formula & case & method & result \\
\hline
vapor-phase conversion of Mo(CH$_{2}$CHCH$_{2}$)$_{4}$ and Al(CH$_{3}$)$_{3}$ into Mo(CH$_{2}$CHCH$_{2}$)$_{3}$(CH$_{3}$) and Al(CH$_{2}$CHCH$_{2}$)(CH$_{3}$)$_{2}$ by exchange of ligands & - & ωB97X-D3(BJ) & bond length r(Mo–C) (reactant 1, reacting bond) 2.29 Å; Mayer bond index for the Mo-C bond that reacts in the first reactant 1.93; first reactant's Hirshfeld charge on molybdenum 0.48 e; length of the reacting Al–C bond in the second reactant 1.96 Å; MBO of the reacting Al–C bond in reactant 2 1.05; Al Hirshfeld charge (reactant 2) 0.59 e \\
the transition state of the gas-phase ligand exchange Mo(CH2CHCH2)Cp(CO)2 + SiH(CH3)3 → MoHCp(CO)2 + Si(CH2CHCH2)(CH3)3 & singlet path & ωB97X-D3(BJ) & length of the Mo-C bond being cleaved 2.41 Å; Mayer bond order of the breaking Mo–C bond 0.47; length of the Si-H bond being cleaved 2.13 Å; Mayer bond order of the breaking Si–H bond 0.17; length of the developing molybdenum–hydrogen bond 1.71 Å; Mayer bond index for the forming Mo-H bond 0.71 \\